CsIn5S8 (space group C2/m), (001) surface by r2SCAN meta-GGA => surface energy σ 0.29 J/m2
tetragonal magnesium zinc selenide (MgZn3Se4) (space group I-42m), wavelength: 589 by HSE06 with independent particles, at 589 nm => n at 589 nm (HSE06, for ħω < direct Eg) 2.44, refractive-index anisotropy Δn at 589 nm from the HSE06 electronic structure (when below the direct energy gap) 0.000
LaZnGeH (space group P3m1) by HSE06 hybrid DFT => HSE06 Fermi surface complexity factor for electrons 2.2, me* (HSE06, lightest direction) 0.12 m₀, HSE06 electron effective mass along the heaviest direction 0.58 m₀, smallest HSE06-calculated vertical energy difference between the electron band and the next band near the CB edge 1.3 eV, assured electron Fermi-surface complexity factor Nv*K* at the HSE06 level 2.2, assured electron DOS mass mde calculated with the HSE06 hybrid functional 0.43 m₀
trigonal Sc3SiTe2 (space group P-3m1) by r2SCAN meta-GGA => average volume per atom 24.0 A^3/atom
tetragonal Zn5OS4 (space group I-4m2) by r2SCAN meta-GGA => calculated band-gap energy 2.08 eV
orthorhombic niobium molybdenum boride (NbMoB) (space group Cmcm) by r2SCAN, from the Fermi surface => mean free-carrier plasma frequency ωpl 4.52 eV
triclinic niobium selenide (Nb2Se9) (space group P-1) by derived from AMSET without the carriers' screening of phonons (r2SCAN's bands fitted to HSE06's, with spin-orbit coupling), and from the phonons' Boltzmann equation (r2SCAN+rVV10) => maximum figure of merit zT under electron doping at 300 K based on the computed lattice thermal conductivity 0.161
tetragonal Ba4Sb2O (space group I4mm) by r2SCAN+rVV10 => calculated density 5.33 g/cc, energy relative to competing phases -66 meV per atom, cohesive energy of the solid 4.29 eV per atom